Calculated properties

BaSr4Zn in P4/mmm, #123 by PET-OMAD-S (machine-learned potential) -> elastic constant C44 10.97 GPa, Poisson's ratio (Hill average) 0.211, longitudinal speed of sound in a polycrystal 2.727 km/s, transverse speed of sound in a polycrystal 1.651 km/s, elastic Debye temperature 153.5 K
Sr7CaRu4Ga4 in R3m, #160 by PET-OMAD-S (machine-learned potential) -> elastic constant C44 17.83 GPa, highest zone-centre vibration of the computed cell 255.0 cm⁻¹, energy of mixing from Sr2RuGa and Ca2RuGa in the R3m structure -7.443 meV/atom, Poisson's ratio (Hill average) 0.303, longitudinal speed of sound in a polycrystal 3.854 km/s, transverse speed of sound in a polycrystal 2.048 km/s
BeZnSn2As4 in I-42m, #121 by PET-MAD-S 1.6 (machine-learned potential) -> elastic constant C44 46.85 GPa, Poisson's ratio (Hill average) 0.249, longitudinal speed of sound in a polycrystal 4.532 km/s, transverse speed of sound in a polycrystal 2.620 km/s, elastic Debye temperature 301.0 K
Co4Pt3Pd2Ni in P4/mmm, #123 by MACE-MPA-0 (machine-learned potential) -> elastic constant C44 121.4 GPa, Poisson's ratio (Hill average) 0.304, longitudinal speed of sound in a polycrystal 4.933 km/s, transverse speed of sound in a polycrystal 2.618 km/s, elastic Debye temperature 366.1 K
SrPdSb in P-6m2 by PET-OMat-S (machine-learned potential) -> elastic constant C44 18.82 GPa, Poisson's ratio (Hill average) 0.363, longitudinal speed of sound in a polycrystal 3.519 km/s, transverse speed of sound in a polycrystal 1.632 km/s, elastic Debye temperature 180.6 K
BaSb2O6 in P-31m, #162 by DFT-HSE06 -> elastic constant C44 34.14 GPa, Poisson's ratio (Hill average) 0.301, longitudinal speed of sound in a polycrystal 5.305 km/s, transverse speed of sound in a polycrystal 2.833 km/s, elastic Debye temperature 375.5 K
MgZnIn in P-6m2, #187 by PET-OMat-S (machine-learned potential) -> elastic constant C44 9.03 GPa, Poisson's ratio (Hill average) 0.421, longitudinal speed of sound in a polycrystal 3.390 km/s, transverse speed of sound in a polycrystal 1.250 km/s, elastic Debye temperature 152.7 K
tetragonal LaVO4 by DFT-HSE06 -> elastic constant C44 38.16 GPa, Poisson's ratio (Hill average) 0.356, longitudinal speed of sound in a polycrystal 5.989 km/s, transverse speed of sound in a polycrystal 2.829 km/s, elastic Debye temperature 383.3 K
CaY2As2 in P4/mbm, #127 by PET-OMAD-S (machine-learned potential) -> elastic constant C44 46.62 GPa, Poisson's ratio (Hill average) 0.212, longitudinal speed of sound in a polycrystal 5.154 km/s, transverse speed of sound in a polycrystal 3.115 km/s, elastic Debye temperature 357.4 K
RbCdInCl6 in P312, #149 by PET-OMAD-S+D3(BJ) (machine-learned potential) -> elastic constant C44 9.16 GPa, Poisson's ratio (Hill average) 0.339, longitudinal speed of sound in a polycrystal 2.860 km/s, transverse speed of sound in a polycrystal 1.410 km/s, elastic Debye temperature 153.3 K
Be2CuGaS4 in I-42m, #121 by PET-MAD-S 1.6+D3(BJ) (machine-learned potential) -> elastic constant C44 65.61 GPa, Poisson's ratio (Hill average) 0.277, longitudinal speed of sound in a polycrystal 6.583 km/s, transverse speed of sound in a polycrystal 3.655 km/s, elastic Debye temperature 479.1 K
Cr3Fe in R-3m, #166 by MACE-MPA-0 (machine-learned potential) -> elastic constant C44 106.5 GPa, Poisson's ratio (Hill average) 0.263, longitudinal speed of sound in a polycrystal 6.699 km/s, transverse speed of sound in a polycrystal 3.798 km/s, elastic Debye temperature 554.1 K
Co2Ni7 in P-31m, #162 by MACE-MPA-0 (machine-learned potential) -> elastic constant C44 90.48 GPa, Poisson's ratio (Hill average) 0.294, longitudinal speed of sound in a polycrystal 6.277 km/s, transverse speed of sound in a polycrystal 3.393 km/s, elastic Debye temperature 507.7 K
CoNi2Cu in R-3m, #166 by PET-OMat-S (machine-learned potential) -> elastic constant C44 67.20 GPa, Poisson's ratio (Hill average) 0.304, longitudinal speed of sound in a polycrystal 5.663 km/s, transverse speed of sound in a polycrystal 3.004 km/s, elastic Debye temperature 449.2 K
Mn4CuAl5 in P4/mmm, #123 by MACE-MPA-0 (machine-learned potential) -> elastic constant C44 103.5 GPa, Poisson's ratio (Hill average) 0.295, longitudinal speed of sound in a polycrystal 6.465 km/s, transverse speed of sound in a polycrystal 3.488 km/s, elastic Debye temperature 489.7 K
Au5Ag2Cu in I4/mmm, #139 by EAM (force field) -> elastic constant C44 50.92 GPa, Poisson's ratio (Hill average) 0.386, longitudinal speed of sound in a polycrystal 3.438 km/s, transverse speed of sound in a polycrystal 1.479 km/s, elastic Debye temperature 196.4 K
Li2HgBr4 in I-4, #82 by PET-OMat-S (machine-learned potential) -> elastic constant C44 6.70 GPa, Poisson's ratio (Hill average) 0.300, longitudinal speed of sound in a polycrystal 2.078 km/s, transverse speed of sound in a polycrystal 1.110 km/s, elastic Debye temperature 117.7 K
MnNi2Zn in I4/mmm, #139 by PET-OMat-S (machine-learned potential) -> elastic constant C44 114.5 GPa, Poisson's ratio (Hill average) 0.315, longitudinal speed of sound in a polycrystal 5.218 km/s, transverse speed of sound in a polycrystal 2.712 km/s, elastic Debye temperature 395.2 K
FePt4 in I4/m, #87 by MACE-MPA-0 (machine-learned potential) -> elastic constant C44 116.3 GPa, Poisson's ratio (Hill average) 0.342, longitudinal speed of sound in a polycrystal 4.388 km/s, transverse speed of sound in a polycrystal 2.148 km/s, elastic Debye temperature 290.9 K
Ba2PI in R-3m, #166 by MACE-MPA-0 (machine-learned potential) -> elastic constant C44 13.64 GPa, Poisson's ratio (Hill average) 0.237, longitudinal speed of sound in a polycrystal 2.813 km/s, transverse speed of sound in a polycrystal 1.651 km/s, elastic Debye temperature 158.2 K
ZrMoN2 in P31m, #157 by DFT-PBEsol -> elastic constant C44 165.8 GPa, Poisson's ratio (Hill average) 0.267, longitudinal speed of sound in a polycrystal 7.939 km/s, transverse speed of sound in a polycrystal 4.476 km/s, elastic Debye temperature 657.4 K
BaMnFeP2 in I-4m2, #119 by MACE-MPA-0 (machine-learned potential) -> elastic constant C44 52.77 GPa, Poisson's ratio (Hill average) 0.266, longitudinal speed of sound in a polycrystal 5.139 km/s, transverse speed of sound in a polycrystal 2.900 km/s, elastic Debye temperature 364.4 K
AuAl8 in I4/mmm, #139 by EAM (force field) -> elastic constant C44 26.58 GPa, Poisson's ratio (Hill average) 0.367
In3Ga2AlN6 in R3, #146 by GFN1-xTB (tight binding) -> elastic constant C44 30.06 GPa, Poisson's ratio (Hill average) 0.313, Vickers hardness (empirical estimate) 5.504 GPa